Simulation summary

crystal  symmetry  case  method  result
YTiN2  R-3m  on the lattice of YHfN2  DFT-HSE06  DOS within ~0.2 eV of EF 0.295 states/eV per atom; mean Fermi speed 6.306 10⁵ m/s
SrLa2Cu  P4mm  -  DFT-r2SCAN  DOS within ~0.2 eV of EF 1.130 states/eV per atom; mean Fermi speed 2.733 10⁵ m/s; Drude plasma energy ħω_p averaged over directions 3.086 eV; Drude plasma frequency for light polarized in the basal plane 3.243 eV; Drude plasma energy ħω_p along the c axis 2.744 eV; product of resistivity and electron mean free path, averaged over directions 19.95 10⁻¹⁶ Ω m²
monoclinic Zr2MoCN  C2, No. 5  -  HSE12s  DOS within ~0.2 eV of EF 0.263 states/eV per atom
cubic YRhPdIn  F-43m, No. 216  -  DFT-r2SCAN  DOS within ~0.2 eV of EF 0.644 states/eV per atom; mean Fermi speed 5.076 10⁵ m/s; Drude plasma energy ħω_p averaged over directions 5.418 eV; product of resistivity and electron mean free path, averaged over directions 10.17 10⁻¹⁶ Ω m²